Simulation summary

With r²SCAN, we obtain for Ni on Ta's site next to a vacancy of Ta in θ-TaN (P-6m2) (in the lowest form on its migration path) (remark: a rival form or path lies close; not checked against measurements) a trace of the relaxation volume tensor of -4.1 Å3.
With r²SCAN with HSE06 band edges, we obtain for B_In in bixbyite In₂O₃ (at the 24d position, 6 × O at ⟨d⟩ = 2.19 Å) (remark: the carriers may be the host's own; a charge may not be stable; a further charge may be stable) a most positive stable charge state of 3 e.
Calculations on a free-standing rutile (P42/mnm) TiO₂(110) slab with 4 cation layers (2×1 supercell of 38 Å², on each face 1 O sites each replaced by 2 Cl) with HSE06 on r²SCAN+rVV10 geometries (remark: not checked against measurements; these methods wrongly put other TiO2 phases below rutile) yield an energy relative to bulk rutile (P42/mnm) and free HCl and H₂O at 0 K of 75.8 meV per cation.
Calculations on O2 adsorbed on bare Re(0001) (coverage 0.95 per nm², intact) with RPBE (remark: the same calculation in r2SCAN+rVV10 missed its lab check; at best metastable, as a reacted form is lower in r2SCAN+rVV10) yield a binding energy to the surface (negative if bound) of -0.81 eV.
With harmonic transition-state theory on rev-vdW-DF2, we obtain for the reaction Ru(cod)(CO)3* + O* → Ru(CO)3* + cyclo[CH(O)CH2CH2CHCHCH2CH2CH]* on Ru(0001) precovered with 7.5 O per nm² (1.59 nm² cell, cod: 1,5-cyclooctadiene) (remark: this method missed its lab check on clean surfaces' barriers; a ligand is bound by another atom than usual; the barrier may be far too high, as the path may not begin at the reactant's lowest pose; the path's real top is probably higher; only an estimate, as no saddle converged; may be too fast, as any rise to the separated fragments isn't counted) a log10 of the forward rate constant in site⁻¹ s⁻¹ at 200 °C and unit coverages of -24.6, a log10 of the forward rate constant in site⁻¹ s⁻¹ at 300 °C and unit coverages of -17.5 and a log10 of the forward rate constant in site⁻¹ s⁻¹ at 400 °C and unit coverages of -12.6.
Calculations on a Ga atom (neighbours O at 1.82, 1.83, 1.85 and 1.85 Å; nearest metal Zn at 2.74 Å; 4.88 Å from the defect) at an O vacancy holding one H (charge 0; as H on metal; the missing O was bonded to 2 Ga and 1 Zn; nearest metals Zn at 1.6 Å, Ga at 1.9 Å, Ga at 2.1 Å, Zn at 3.1 Å and Zn at 3.5 Å) in a-Ga-Zn-O (cation ratio Ga:Zn = 1:2) with LAK on r²SCAN geometries (remark: not checked against measurements; a learned potential made the glass; the isotropic part lacks core polarization; this form is never the stable one in HSE06) yield an isotropic hyperfine coupling a_iso of gallium-69 of 49.3 MHz, a ⁶⁹Ga hyperfine tensor eigenvalue closest to zero of 44.9 MHz, a principal ⁶⁹Ga hyperfine coupling constant of intermediate magnitude of 45.3 MHz and a ⁶⁹Ga hyperfine principal value (largest in magnitude) of 57.6 MHz.
Calculations on La_Al–Ge_Al in α-Al₂O₃ (R3̄c) (charge 0, spin 1/2, about C1 symmetry, nucleus: Ge with 6 O at 1.94 to 2.15 Å, part of the defect and with the most spin) with HSE06 (remark: this charge is never the stable one; the isotropic part lacks core polarization) yield an isotropic component of the germanium-73 hyperfine tensor of -1504 MHz and a ⁷³Ge axial hyperfine parameter b (defined by A∥ = a + 2b) of -3.33 MHz.
With harmonic transition-state theory on RPBE//rev-vdW-DF2, we obtain for the reaction Ir(EtCp)(cod)* → Ir(cyclo[C(CHCH3)CHCHCHCH])(cod)* + H* on Ir(111) (cod: 1,5-cyclooctadiene) (remark: an adsorbate's ring lies on the surface, and has nearly left its metal) a lg(k_rev/s⁻¹) at 300 °C, site-normalised, unit coverages of -5.6.
With r²SCAN ΔSCF on r²SCAN+rVV10 geometries, we obtain for a surface Hf atom (bonded to 6 O; 1.7 Å below the adsorbate-free surface's top heavy atom) beside reacted O3 (split into HO2 (with H from the slab, on Hf) and H2NO (with NH2 from the slab, with no bond to the surface)) on aminated monoclinic HfO2(001), with 3.8 bridging NH2 and 3.8 bridging OH per nm² (coverage 0.95 per nm²) (remark: its lab check passed, but had no case like this; the surface is metastable, as it has a lower form; its calibration, in a metal, may not carry over; other products may be lower; less sure for a transition metal in a compound) a BE(Hf 4f7/2) relative to E_vac of the surface prior to adsorption (single-line experimental calibration) of 20.84 eV.
Calculations on the reaction O-H* + TaCl5 → O-TaCl4* + HCl (first ligand exchange) on monoclinic ZrO₂(001) hydroxylated to 7.5 bridging OH/nm² (1.07 nm² supercell) with r²SCAN+rVV10 yield a product bond length r(Ta–O) for the newly formed bond of 1.84 Å.
With r²SCAN with semicore states, we obtain for a Ga atom (bonded to 4 O at 1.84 to 1.91 Å) in amorphous 2:1:3 indium-gallium-zinc oxide (defect-free quenched configuration #7) (remark: such values missed their lab check; a learned potential made the glass) a ⁷¹Ga NMR quadrupolar coupling parameter C_Q of 14.9 MHz.
With HSE06, we obtain for Au on Si's site next to Ge on Si's site in diamond cubic Si (Fd-3m) (net spin 3 μB at charge 0 and 2 μB at charge -1, in a metastable form at charge -1) (remark: the spin is unsure; the pair isn't bound at some charges) a ΔQ (0/-1) of 2.46 amu^½ Å and a maximum ionic displacement between the 0 and -1 charge states of 0.13 Å.
With ωB97X-D3(BJ), we obtain for the gas-phase oxidative addition MoHCp(CO)2 + HI → MoH2CpI(CO)2 a Hirshfeld charge q_Mo in reactant 1 of 0.36 e, a bond distance d(I–H) (reactant 2, reacting bond) of 1.61 Å, a Mayer bond order of the reacting I-H bond in the second reactant of 0.99 and a q(I) (Hirshfeld, second reactant) of -0.06 e.
Calculations on a wurtzite-type Al₀.₆₇Sc₀.₃₃N(0001) capacitor with Ti-terminated TiN(111) electrodes at zero bias (8 cation planes thick, ordered alloy with zigzag chains of the minority cation, rock-salt TiN strained to the film, abrupt single-domain model, Mo replacing the metal in the electrode's first plane at the top interface, P pointing away from the top interface) with RPBE on r²SCAN+rVV10 geometries (remark: not checked against measurements; the electrode is strained by up to 5.6%; an electrode reconstructed) yield an out-of-plane electric field in the film (negative when opposite to the polarization) of 4.5 MV/cm.
With HSE06, we obtain for Mn_B in BN (F4̄3m) (charge 0, spin 2, about D2d symmetry, nucleus: B with 4 N at 1.50 to 1.58 Å, 2.63 Å from the atom with the most spin, mean of 4 alike) (remark: the ground state is unsure; in a test radical the isotropic part was over 25% off the all-electron value) an isotropic component of the boron-11 hyperfine interaction of 2.40 MHz and an axial part b of the boron-11 hyperfine tensor (where A∥ = a + 2b) of 1.26 MHz.
Calculations on Sb migration by the vacancy mechanism in NbB2 (P6/mmm) (on Nb's site, paired with a vacancy of Nb) with optB86b-vdW on r²SCAN geometries (remark: the same calculation in r2SCAN missed its lab check) yield a diffusion activation energy at constant vacancy concentration of 4.78 eV.
With LAK on r²SCAN geometries, we obtain for a Zn atom (bonded to 4 O at 1.94 to 2.02 Å) in a-In-Zn-O (cation ratio In:Zn = 1:2) (defect-free quenched configuration #5) (remark: such values missed their lab check; a learned potential made the glass) a ⁶⁷Zn NQCC (C_Q) of -13.7 MHz.
Calculations on a surface Si atom (bonded to O and 2 C, and to O of the adsorbate; 1.3 Å below the adsorbate-free surface's top heavy atom) beside reacted O2 (turned into CH3O2 (with CH3 from the slab, on Si)) on amorphous SiO₂ bearing 2.1 trimethylsiloxy (OSiMe3) groups and 2.1 OH per nm² (surface coverage 0.69 nm⁻²) with r²SCAN ΔSCF on r²SCAN+rVV10 geometries (remark: its lab check passed, but had no case like this; one small patch, and a learned potential made the glass; the surface is metastable, as it has a lower form; other products may be lower) yield a BE(Si 2p3/2) relative to E_vac of the surface prior to adsorption (single-line experimental calibration) of 106.40 eV, a Si 2p3/2 CLS relative to the substrate component of -1.98 eV, a Si 2p3/2 XPS shift due to initial-state effects, measured from the substrate's own peak of -1.80 eV and a final-state (screening) contribution to the Si 2p3/2 binding energy shift from the substrate line of -0.18 eV.
With LAK on r²SCAN geometries, we obtain for a Zn atom (with a share of the trapped electrons; neighbours O at 2.04, 2.05 and 2.29 Å; nearest metal Ga at 2.54 Å; 1.56 Å from the defect) at an O vacancy with one H 2.5 Å away (charge -1; as H on metal; the missing O was bonded to 2 Ga and 1 Zn; the metals nearest to the vacant site are Ga at 1.4 Å, Zn at 1.6 Å, Ga at 2.9 Å, Ga at 3.4 Å and Zn at 3.4 Å) in amorphous 2:3:1 indium-gallium-zinc oxide (remark: such values missed their lab check; a learned potential made the glass; metals trap two of the electrons, and in HSE06 such forms are almost never as stable as charge +1) a ⁶⁷Zn NQCC (C_Q) of 23.5 MHz and an asymmetry η_Q of the quadrupole coupling tensor of 0.38.
Calculations on Co_Si in zincblende SiGe (an ordered alloy, charge 0, spin 1/2, about C3v symmetry, nucleus: Ge with 1 Co at 2.35 Å and 3 Si at 2.40 Å, 2.35 Å from the atom with the most spin) with DD-PBE0 on HSE06 geometries (remark: may be spin-contaminated) yield a spin density integrated over the atom's Voronoi cell of 0.078 electrons.
Calculations on the ligand transfer F* + BBr3 → Br* + BFBr2, which hands Br to a top In atom (originally bonded to 6 F) on (011̄2)-oriented InF₃ surface (1.17 nm² surface cell) with ωB97M-V//r²SCAN+rVV10 (remark: r2SCAN+rVV10 missed its lab check on barriers; a more strongly bound state lies off this path; includes a rearrangement after desorption; no saddle was found) yield an overall activation barrier including product desorption (maximum energy increase from any state to a subsequent one) of 0.34 eV.
Calculations on gaseous BMeBr (name: bromo(methyl)boron) with G0W0@ωB97X-D3(BJ)//ωB97X-D3(BJ) (remark: not checked against measurements) yield an electron binding energy of occupied level 7, numbered downward from the highest with degenerate levels taken together of 14.8 eV, an electron binding energy of occupied level 8, numbered downward from the highest with degenerate levels taken together of 15.1 eV, an electron binding energy of occupied level 9, numbered downward from the highest with degenerate levels taken together of 15.7 eV, an electron binding energy of occupied level 10, numbered downward from the highest with degenerate levels taken together of 16.2 eV, an electron binding energy of occupied level 11, numbered downward from the highest with degenerate levels taken together of 23.3 eV and an electron binding energy of occupied level 12, numbered downward from the highest with degenerate levels taken together of 24.8 eV.
Calculations on V_Zn–N_O in InGaZnO₄ (P2/m) (cation-ordered structure, O site coordinated by 2 Ga + 2 Zn, average distance 2.03 Å, total magnetic moment 0 μB for q = -1 and 1 μB for q = -2, metastable configuration for q = -1) with HISS (remark: one charge is never the lowest (negative U); a lower electronic state was found; such values missed their lab check) yield an E_rel (q = -1, from the q = -2 geometry) of 0.90 eV, a mean number of phonons emitted (Huang–Rhys factor) on relaxing in charge state -1 from the charge -2 geometry of 24, an effective harmonic phonon energy of the q = -1 potential energy curve in the -1/-2 configuration coordinate diagram of 32 meV, an E_rel (q = -2, from the q = -1 geometry) of 1.04 eV, a mean number of phonons emitted (Huang–Rhys factor) on relaxing in charge state -2 from the charge -1 geometry of 26 and an effective harmonic phonon energy of the q = -2 potential energy curve in the -1/-2 configuration coordinate diagram of 35 meV.
Calculations on Al_Si at the C core of the 90° Shockley partial dislocation in SiC (F4̄3m) (Burgers vector 1/6⟨112⟩, line along ⟨110⟩, glide plane (111), core structure: glide set, with the double-period reconstruction, one defect per 12.3 Å of line) with HSE06 on r²SCAN geometries (remark: not checked against measurements) yield a most stable charge state at the dislocation core with the Fermi level at mid-gap of -1 e and a ground-state charge of the defect in bulk material away from the dislocation, E_F at the middle of the band gap of -1 e.
Calculations on the dissociation of adsorbed SiBr₂Cl₂ into adsorbed SiBrCl₂ and Br on Mo/Si-terminated tetragonal MoSi₂(110) with harmonic transition-state theory on RPBE//rev-vdW-DF2 (remark: the saddle has no imaginary mode on a rigid slab; the barrier may be too low, as DFT didn't follow the whole path) yield a log10 k_fwd (s⁻¹) at 200 °C of 9.9, a log10 k_fwd (s⁻¹) at 300 °C of 10.4, a log10 k_fwd (s⁻¹) at 400 °C of 10.7, a lg(k_rev/s⁻¹) at 300 °C, site-normalised, unit coverages of 5.3 and a log10 of the probability of reaction per surface impingement from the gas at 300 °C of -0.5.
Calculations on gaseous LaCl2(OMe) (name: dichloro(methoxo)lanthanum) with G0W0@ωB97X-D3(BJ)//ωB97X-D3(BJ) (remark: not checked against measurements) yield an electron binding energy of occupied level 7, numbered downward from the highest with degenerate levels taken together of 11.8 eV, an electron binding energy of occupied level 8, numbered downward from the highest with degenerate levels taken together of 14.7 eV, an electron binding energy of occupied level 9, numbered downward from the highest with degenerate levels taken together of 15.5 eV, an electron binding energy of occupied level 10, numbered downward from the highest with degenerate levels taken together of 21.6 eV, an electron binding energy of occupied level 11, numbered downward from the highest with degenerate levels taken together of 23.0 eV and an electron binding energy of occupied level 12, numbered downward from the highest with degenerate levels taken together of 26.4 eV.
When GaP (F-43m) is measured, the defect level above the valence band is 257 meV, or 0.257 eV (for Ge, acceptor). When GaP (zincblende, F-43m) is measured, the defect level above the valence band is 0.265 eV (for Ge, acceptor, P site). Calculations on Ge on P's site in zinc-blende GaP (F-43m) (net spin 1 μB at charge 0 and 0 μB at charge -1) with HSE06 yield a (−1/0) CTL above the VBM of 0.28 eV and a (−1/0) CTL below the CBM of 1.98 eV.
Calculations on an O atom (bonded to 4 Zn; 3.88 Å from the defect) at an O vacancy (charge 0; the missing O was bonded to 1 In and 3 Zn; nearest metals Zn at 1.6 Å, Zn at 2.1 Å, Zn at 2.3 Å, In at 2.6 Å and Zn at 3.3 Å) in a-In-Zn-O (cation ratio In:Zn = 1:5) with r²SCAN (remark: not checked against measurements; a learned potential made the glass; with the core hole its sign may differ) yield an initial-state O 1s core-level shift (CLS) from the mean O binding energy in the defect-free film of 0.16 eV and an O 1s binding energy shift without final-state effects, relative to the same atom in the absence of the defect of 0.19 eV.
With HSE06, we obtain for an O vacancy with added H near the interface of orthorhombic Hf₀.₅Zr₀.₅O₂(100) on amorphous SiO₂ (in the amorphous SiO₂, 0.6 Å away from interface 1) (remark: one site in one model; the passivant doesn't stay bonded at the defect) a total spin magnetic moment (q = 0) of 1 μ_B, an IAO charge of the H atom, charge state 0 of 0.03 e and a Hirshfeld spin population of the most spin-polarized atom, H, charge state 0 of 0.68 μ_B.
Calculations on Ga on Al's site next to Zr on Al's site in wurtzite AlN (P63mc) (charge 0, spin 1/2, about Cs symmetry, nucleus: Zr with 5 N at 2.06 to 2.72 Å, part of the defect and with the most spin) with DD-PBE0 on HSE06 geometries (remark: hardly checked against measurements for such a metal; the orbital term is left out, and may be large; the isotropic part lacks core polarization) yield an axial hyperfine parameter b of ⁹¹Zr (defined by A∥ = a + 2b) of 18.1 MHz.
Calculations on a Zn atom (bonded to 3 O and 1 H; to 4 O without the defect; 1.90 Å from the defect) at an O vacancy holding one H (charge +1; as H on metal; the missing O was bonded to 1 Ga and 3 Zn; nearest metals Zn at 1.7 Å, Zn at 2.1 Å, Zn at 2.2 Å, Ga at 3.0 Å and Zn at 3.4 Å) in amorphous Ga-Zn oxide (Ga:Zn = 1:5) with HSE06 on r²SCAN geometries (remark: such values missed their lab check; a learned potential made the glass) yield a ⁶⁷Zn NQCC (C_Q) of 33.8 MHz.
Calculations on the decomposition of CH₃CH(CH₃)OH* to CH₃C(CH₃)OH* + H* on the (110) surface of molybdenum precovered with ethylbenzene at 1.7 molecules per square nanometer (1.75 nm² cell, PhEt: ethylbenzene) with harmonic transition-state theory on rev-vdW-DF2 (remark: this method missed its lab check on clean surfaces' barriers; the search may have missed a lower arrangement of the layer; any barrier to entering the layer is left out; may be too fast, as any rise to the separated fragments isn't counted) yield a log10 of the reactive sticking coefficient at 300 °C, neglecting site blocking by the layer of -4.4.